[r2SCAN] CaY2O4 (space group Fd-3m): density = 4.23 g/cm³, formation energy with respect to competing phases = 56 meV atom⁻¹, E_coh per atom = 6.72 eV/atom
[r2SCAN] MgRhO3 (space group R-3, No. 148): ΔH_f = -1.67 eV/atom
[r2SCAN+rVV10] KW3Te3 (space group P63/m), (11-20) surface: workfunction = 3.69 eV
[r2SCAN+U] Ca6CoCr5O24 (space group I-4m2, No. 119), element: O: energy to create one oxygen vacancy on a crystal facet = -0.64 eV
[HSE06] Zn3BeSe4 (space group P-43m, No. 215): theoretical energy gap = 3.05 eV
[r2SCAN] AgHg2AlTe4 (space group I-42m, No. 121): density = 6.57 g/cm³, formation energy with respect to competing phases = 3 meV atom⁻¹, E_coh per atom = 2.37 eV/atom
[r2SCAN+U+rVV10] Na5Fe6O12 (space group P-1), (-114) surface: workfunction = 4.64 eV
[r2SCAN] Sc2Re3Al (space group P63/mmc), (10-12) surface: γ_surf = 2.43 J m⁻²
[r2SCAN] TlDy15O23(O2) (space group P1, No. 1): hole self-trapping energy = 1.14 eV, STH level depth = 2.51 eV
[r2SCAN] CaZn2Sc11S10 (space group P4/nmm): volume per atom = 18.5 Å3/atom
[r2SCAN] TaMo2Te5I (space group Pmmn, No. 59): volume per atom = 27.6 Å3/atom
[r2SCAN+rVV10] BeCN2 (space group Cmc2_1, No. 36): density = 2.72 g/cm³, formation energy with respect to competing phases = -106 meV atom⁻¹, E_coh per atom = 5.94 eV/atom
[r2SCANh] CuZn23Mo7TcN32 (space group P1, No. 1): theoretical energy gap = 1.65 eV
[r2SCAN] CuNbMoO6 (space group P2_1, No. 4): ΔH_f = -2.12 eV/atom
[r2SCAN+rVV10] KGdO2 (space group R-3m, No. 166), (10-14) surface plane: γ_surf = 0.77 J m⁻²
[r2SCAN] ZnAlON (space group Pca2_1, No. 29): density = 4.61 g/cm³, formation energy with respect to competing phases = 9 meV atom⁻¹, E_coh per atom = 4.86 eV/atom
[r2SCAN, harmonic] Ag3SbO4 (space group P4122): r2SCAN frequency of the lowest optical mode at Γ (negative values denote imaginary frequencies) = -24 1/cm, r2SCAN frequency of the highest-lying Γ phonon before the LO-TO correction = 632 1/cm, lowest cell-doubling phonon frequency (r2SCAN, negative if imaginary) = -18 1/cm, frequency of the most unstable phonon mode from r2SCAN (negative, or 0 if all modes are stable) = -24 1/cm, maximum phonon frequency (r2SCAN) = 635 1/cm
[r2SCAN] LiSrSb (space group P6_3/mmc, No. 194): ΔH_f = -1.13 eV/atom
[r2SCAN] Tl2TaF7 (space group P2_1/c, No. 14): density = 6.81 g/cm³, formation energy with respect to competing phases = -10 meV atom⁻¹, E_coh per atom = 4.80 eV/atom
[r2SCAN] KHf20HTe8 (space group Pm): K_0 = 34 GPa
[r2SCAN] Ba3Y2Ag2O5Te2 (space group Cmc21) (remark: without LO-TO splitting): top zone-centre optical mode = 670 1/cm
[the study of a defect (r2SCAN, along one configuration coordinate)] tetragonal In2S3, substitutional zinc on the indium site (Zn_In): HR factor of the defect = 28.2, room-temperature linewidth of the acceptor emission band = 0.46 eV
[HSE06] Cu2ZnSiS4 (space group Pmn21): theoretical energy gap = 2.64 eV [measured: band gap 3.25 eV (orthorhombic, wurtzite-derived)]
[r2SCAN, at 0 K, by one route] γ-Sr3WO6: spontaneous electric polarisation (P_s) = 7.6 μC/cm2